Simulation summary

[DFT-r2SCAN] Pt3In5 in I4/m, tetragonal: density = 11.59 g/cm³, energy above competing phases = 41 meV/atom, cohesive energy = 4.20 eV/atom, states at Fermi level = 0.35 per eV per atom